[Cu(C3H4N2)(OH)(H2O)3]+ in aqueous media, square pyramidal, doublet, ligand bound by 1 ring N, protonated at ring N; ligand, in any protonation state: pyrazole | ωB97M-V/SMD//B3LYP-D4 with no outer waters | Wiberg bond order from Cu to the ligand's ring N 0.25 | Wiberg bond order from Cu to hydroxide 0.34 | lowest Wiberg bond order from Cu to water 0.06 | highest Wiberg bond order from Cu to water 0.15
NH2- and NH-containing a-Si3N4 in a rearranged atomic configuration, one impact of a neutral 25 eV Ar atom, normally incident, aimed 1.12 Å from N at depth 4.2 Å and 0.41 Å from Si at depth 5.2 Å, substrate temperature 0 K, depths relative to the highest substrate atom, negative above it | r2SCAN molecular dynamics (remark: one trajectory, not a mean; a learned potential made the glass) | distance from the projectile to its nearest atom (at 1.2 fs) 2.98 Å | distance from the projectile to its nearest atom (at 7.1 fs) 2.57 Å | distance from the projectile to its nearest atom (at 13 fs) 2.30 Å | distance from the projectile to its nearest atom (at 19 fs) 2.25 Å | distance from the projectile to its nearest atom (at 25 fs) 2.40 Å | distance from the projectile to its nearest atom (at 31.1 fs) 2.31 Å
ZnO, Au_i, under the most favourable growth conditions for the dopant, Δμ_Au = 0 eV relative to the elemental phase | r2SCAN with HSE06 band edges + a hydrogenic model with r2SCAN's band mass (remark: a lower state may be missing; not checked against measurements) | formation energy with Fermi level at valence band top (charge 0) 4.50 eV
P21/c ZrO2 with 3.12% of the cations replaced by Ba and 6.25% by Ta, cell and ions relaxed to zero stress, single Zr29Ta2BaO64 SQS cell | r2SCAN+rVV10 (remark: not checked against measurements) | mean optical permittivity 4.95
gaseous RuBr(CO)3, name: bromotricarbonylruthenium | CCSD(T)//ωB97X-D3(BJ) (remark: not checked against measurements) | vertical ionization energy 8.95 eV | adiabatic ionization energy 7.94 eV | vertical electron affinity 2.70 eV | adiabatic electron affinity 2.97 eV | anion vertical detachment energy 3.74 eV
amorphous InGaZnO4 of low density (5.24 g/cm³), O atom (neighbours Ga at 1.78 Å (which has 4 O), Zn at 1.97 Å (4 O), Zn at 1.97 Å (3 O); 2.96 Å from the defect) at an O vacancy holding two H (charge 0; as two H on metals; the missing O was bonded to 2 Ga and 1 Zn; nearest metals Zn at 1.7 Å, Ga at 2.0 Å, Ga at 2.7 Å, Zn at 2.8 Å and Zn at 3.5 Å) | LAK ΔSCF on r2SCAN geometries (remark: not checked against measurements; a learned potential made the glass; includes a lasting rearrangement of the glass) | core-level O 1s binding-energy shift (relative to its element's mean in the defect-free film) 0.23 eV
Q³ α-cristobalite SiO2(101) surface (4.9 SiOH nm⁻²), band of the antisymmetric deformation of CH3 bonded to C (12 modes per cell) at the reacting site after the step O-H* + Mo(NtBu)2(NMe2)2 → O-Mo(NtBu)2(NMe2)* + HNMe2, 1.6 nm² surface cell | r2SCAN+rVV10 (remark: not checked against measurements; the product may have lower forms) | infrared intensity (per cell, field normal to the surface) 14 km/mol
a-TiO2 with a surface OH coverage of 4.1 per nm², reaction Ru(tmm)(CO)3 → Ru(tmm)(CO)2* + CO (Ru(tmm)(CO)3 = tricarbonyl(trimethylenemethane)ruthenium) at a full inhibitor layer of aniline (bound by aniline + OH* → C6H6N* + H2O; 2.7 per nm²), in-plane cell area 1.46 nm², pressure of the gas 10 Pa | transition-state theory on HSE06-D3(BJ)//r2SCAN+rVV10 (remark: not checked against measurements; from a constrained structure, not a true saddle; one patch of a glass that a learned potential made; with estimated vibrations) | log10 of the rate constant of the reaction from the adsorbed state in s⁻¹ (250 °C) -5.4
single molybdenum adatom on Ru(0001) whose surface layer is a quarter Si | transition-state theory on RPBE with PBEsol's prefactor (remark: not checked against measurements; the added element's arrangement is assumed) | rate per path of hopping in the easiest direction (25 °C) 800 s⁻¹ | rate per path of hopping in the easiest direction (100 °C) 70000 s⁻¹ | rate per path of hopping in the easiest direction (250 °C) 1.2e+07 s⁻¹ | rate per path of hopping in the easiest direction (400 °C) 2e+08 s⁻¹
polar o-Hf0.5Zr0.5O2 with 18.8% of the cations replaced by Ti, cell and ions relaxed to zero stress, single Hf13Zr13Ti6O64 SQS cell | r2SCAN+rVV10 | mean Bader charge of Ti 2.35 e | mean Bader charge of Hf 2.73 e | mean Bader charge of Zr 2.69 e | mean Bader charge of O -1.32 e
clean Ru(0001) vs. amorphous SiO2 with 4.1 OH/nm², initial uptake of triethylaluminium after the inhibitor aniline (100 Pa; a full layer wherever it stays), precursor pressure of 10 Pa | transition-state theory on rev-vdW-DF2//r2SCAN+rVV10 (no better than guessing on published processes) (remark: this method missed its lab check on sticking probabilities; first steps on ideal surfaces, not a film's selectivity; one patch of a glass that a learned potential made; the slab has a lower form; this approach missed its lab check on selectivity; uptake on Ru(0001) is rough) | log10 of the uptake rate on Ru(0001) over that on SiO2 (150 °C) 0.0 | log10 of the uptake rate on Ru(0001) over that on SiO2 (250 °C) 0.0
gas-phase reaction AsH2(OEt) → AsH + EtOH | PBE0-D3(BJ) | magnitude of the transition state's imaginary frequency 1506 cm-1 | As-H distance in the transition state (breaking bond) 1.663 Å | As-O distance in the transition state (breaking bond) 2.010 Å | O-H distance in the transition state (forming bond) 1.268 Å
gaseous SiEt3Cl, name: chlorotriethylsilane | PBE0-D3(BJ)//ωB97X-D3(BJ) (remark: not checked against measurements) | vertical ionization energy 9.55 eV | adiabatic ionization energy 8.87 eV
Mo3Al in Pm-3n, neutral Mo vacancy, removed Mo referred to the pure element | r2SCAN (remark: not checked against measurements) | formation energy 3.36 eV
gaseous c-C4HF7⁺, doublet, rearranged, cation of: heptafluorocyclobutane | ωB97X-D3(BJ) | zero-point energy 1.502 eV
Cu in place of Co at the Σ = 5 (310) symmetric tilt grain boundary (tilt axis [001]) in fluorite CoSi2, solute on the most highly compressed Co site, 0.89 nm² of boundary per solute atom | r2SCAN (remark: not checked against measurements) | segregation energy from a substitutional site in bulk CoSi2 (negative if bound) 0.37 eV
amorphous HfO2 with 6.7 OH per nm², Cl atom (bonded to B, and to Hf of the surface) of intact adsorbed BCl3, coverage 0.84 per nm² | PBEsol ΔSCF on r2SCAN+rVV10 geometries (remark: its lab check passed, but had no case like this; one small patch, and a learned potential made the glass; a bond of the surface opens) | core-level Cl 2p3/2 binding energy (from the vacuum level of the adsorbate-free surface, calibrated to one measured line) 203.55 eV
monoclinic (P21/c) HfO2 with Ca on 3.12% of the cation sites and compensating vacancies on 1.56% of the O sites, clamped to the polar phase's (001) plane at -3% biaxial strain, in its own lowest orientation, one quasi-random Hf31CaO63 cell | r2SCAN+rVV10 (remark: not checked against measurements) | shortest edge of the pseudocubic cell 4.871 Å | middle edge of the pseudocubic cell 5.078 Å | longest edge of the pseudocubic cell 5.390 Å
clean Mo(110), 1,2,4-triazole adsorbed, surface cell area 1.12 nm² | optB88-vdW//r2SCAN+rVV10 (remark: not checked against measurements) | molecular adsorption energy (negative if bound) -2.04 eV
gaseous AsF2⁻, singlet, anion of: arsenic difluoride | ωB97X-D3(BJ) | As-F distance (center to ligand) 1.823 Å | F-As-F angle 94 degrees
clean Si(001)-(2×1), reaction SiH4(g) → SiH3* + H* (dissociative adsorption; SiH3 goes to the C atom and H to the Si atom) at the two atoms of one dimer (bare Si and bare C), 2.36 nm² supercell | r2SCAN+rVV10 | zero-point correction to the activation barrier (from the adsorbed state) 0.01 eV | zero-point correction to the transition-state energy (relative to the separated reactants) 0.04 eV | zero-point correction to the adsorption energy before reaction 0.04 eV | zero-point correction to the reaction energy (from the separated reactants to the product) 0.07 eV
gaseous H2CN, name: methaniminyl radical | binary-encounter-Bethe (BEB) theory on Hartree-Fock orbitals with an ωB97M-V threshold (remark: not checked against measurements) | electron-impact ionization rate coefficient (Maxwellian electrons, kT = 2 eV) 5.5e-17 m³/s | electron-impact ionization rate coefficient (Maxwellian electrons, kT = 3 eV) 5.3e-16 m³/s | electron-impact ionization rate coefficient (Maxwellian electrons, kT = 5 eV) 4e-15 m³/s | electron-impact ionization rate coefficient (Maxwellian electrons, kT = 10 eV) 2.4e-14 m³/s
H-precovered AlN(000-1), reaction H* + H* → H2(g) (recombinative desorption) at two neighbouring top atoms (N-H and N-H), θ_H = 0.75 ML, cell area 1.00 nm² | transition-state theory on RPBE//r2SCAN+rVV10 (remark: r2SCAN+rVV10 missed its lab check on barriers; a spin crossing wasn't calculated; its electronic state is in doubt; the path was followed in a higher electronic state) | log10 of the rate constant of crossing the barrier in s⁻¹ (1100 °C) -3.4 | log10 of the rate constant of crossing the barrier in s⁻¹ (1350 °C) -0.5 | log10 of the rate constant of crossing the barrier in s⁻¹ (1600 °C) 1.5
one Mg atom on free-standing monolayer h-BN with a four-atom hole (one N and its three neighbours), where it lands, in a periodic sheet of 68 atoms | r2SCAN+rVV10 | highest filled level relative to the vacuum (on the atom's side) -5.93 eV | lowest empty level relative to the vacuum (on the atom's side) -5.49 eV
unsupported (100) nanosheet comprising 6 cationic layers of m-ZrO2 (P21/c), H2O coverage of 4 per 28 Å² on each side | HSE06 on r2SCAN+rVV10 geometries (remark: not checked against measurements; some molecules are loosely bound and turn easily; sensitive to the arrangement of H) | magnitude of the difference between its faces' vacuum levels 0.09 eV | change in ionisation energy from the bare film (from the bulk band edge, mean of both faces) 0.02 eV
α-Al2O3 in R-3c, interstitial O, net spin 0 μB at charge 0 and 1 μB at charge -1 | HISS (remark: one charge is never the lowest (negative U); from an extrapolated curve; such values missed their lab check) | relaxation energy (charge -1, from the geometry of charge 0) 5.14 eV | Huang Rhys factor (charge -1, from the geometry of charge 0) 75
heavily phosphorus-doped 3C-SiC (F-43m, doping concentration 1.5×10²¹ cm⁻³, 3.12% C-site substitution), neutral dopants in a periodic supercell, undoped r2SCAN lattice parameters, without SOC | HSE06 on r2SCAN geometries (remark: this method missed its lab check) | optical effective mass (undoped host with as many electrons in rigid bands) 0.362 m_e | unscreened plasma energy (undoped host with as many electrons in rigid bands) 2.40 eV
reaction NbCp(CO)4* → Nb(CO)4* + (Cp)* on Si-terminated NbSi2(10-12) | RPBE//rev-vdW-DF2 (remark: this method puts whole depositions too far uphill; the surface itself rearranges) | reaction energy (each species adsorbed separately) -0.73 eV
B-substituted wurtzite GaN (8.33% cation-site substitution), (0001) film, in-plane biaxial strain +1%, a single quasi-random Ga44B4N48 configuration | r2SCAN (remark: not checked against measurements) | electromechanical coupling kt² 1.2 %
gaseous Ir(NH2), name: amidoiridium | ωB97M-V//ωB97X-D3(BJ) | Ir 5d share of the extra electron's orbital in the relaxed anion 81 % | N 2p share of the extra electron's orbital in the relaxed anion 10 % | share of the extra electron's orbital in the relaxed anion that lies outside the free atoms' occupied shells 4 % | root-mean-square radius of the extra electron's orbital in the relaxed anion 1.4 Å
dissociation of adsorbed MoO2(NH2)Cl into adsorbed MoO2(NH2) and Cl on Mo/N-terminated β-Mo2N(001) | RPBE//rev-vdW-DF2 (remark: the program warned about an electronic state; the top lies below the separated reactants or products) | activation barrier from the adsorbed reactant 0.43 eV
Pd3S in #63, r2SCAN-relaxed structure, b < c < a | PBEsol | mean Fermi velocity 4.44 ×10⁵ m/s